## MnUSe3 [Cmcm, #63]
DFT (r2SCAN) results
sizes of spin moments (with spin-orbit coupling, Mn): 4.29 μB
sizes of spin moments (with spin-orbit coupling, U): 1.88 μB

## PbNiTeO6 [P-31c, #163]
r2SCAN+U results
sizes of spin moments (with spin-orbit coupling, Ni): 1.75 μB

## FeCrTe4 [P2/m, #10]
r2SCAN+rVV10 results
sizes of spin moments (with spin-orbit coupling, Fe): 2.50 μB
sizes of spin moments (with spin-orbit coupling, Cr): 3.07 μB

## Cs3Rb2PuO6 [C2/m, #12]
DFT (r2SCAN) results
sizes of spin moments (with spin-orbit coupling, Pu): 1.11 μB
net spin moment (with spin-orbit coupling): 0.96 μB per formula unit

## CsPuSnI6 [P312, #149]
r2SCAN+U results
sizes of spin moments (with spin-orbit coupling, Pu): 4.76 μB
net spin moment (with spin-orbit coupling): 4.86 μB per formula unit

## FrGdTe2 [R-3m]
r2SCAN+rVV10 results
sizes of spin moments (with spin-orbit coupling, Gd): 7.00 μB

## TlMnTiTe3 [P21/m, #11]
r2SCAN+rVV10 results
sizes of spin moments (with spin-orbit coupling, Mn): 4.06 μB
sizes of spin moments (with spin-orbit coupling, Ti): 0.84 μB

## K3Cu2HgF9 [C2, #5]
r2SCAN+U results
sizes of spin moments (with spin-orbit coupling, Cu): 0.79 μB

## NbNiIrGa [I-4m2, #119]
DFT (r2SCAN) results
sizes of spin moments (with spin-orbit coupling, Nb): 0.17 μB
sizes of spin moments (with spin-orbit coupling, Ni): 0.64 μB
net spin moment (with spin-orbit coupling): 0.98 μB per formula unit

## K2PuCl6 [C2/m]
r2SCAN+U results
sizes of spin moments (with spin-orbit coupling, Pu): 3.68 μB
net spin moment (with spin-orbit coupling): 3.86 μB per formula unit

## EuOsSi [P4/nmm, #129]
DFT (r2SCAN) results
sizes of spin moments (with spin-orbit coupling, Eu): 6.77 μB
net spin moment (with spin-orbit coupling): 7.07 μB per formula unit

## K2Sr2PuO6 [C2/m, #12]
DFT (r2SCAN) results
sizes of spin moments (with spin-orbit coupling, Pu): 1.87 μB
net spin moment (with spin-orbit coupling): 1.87 μB per formula unit

## β-U2N3
DFT (r2SCAN) results
sizes of spin moments (with spin-orbit coupling, U): 1.12 μB
sizes of spin moments (with spin-orbit coupling, N): 0.12 μB
net spin moment (with spin-orbit coupling): 2.74 μB per formula unit

## TlNp2F8 [C2/m, #12]
r2SCAN+U results
sizes of spin moments (with spin-orbit coupling, Np): 2.94 μB

## K3Pu3GeS8 [R-3m, #166]
r2SCAN+rVV10 results
sizes of spin moments (with spin-orbit coupling, Pu): 4.16 μB
net spin moment (with spin-orbit coupling): 12.57 μB per formula unit

## YbPtAs [P63/mmc]
DFT (r2SCAN) results
sizes of spin moments (with spin-orbit coupling, Yb): 0.22 μB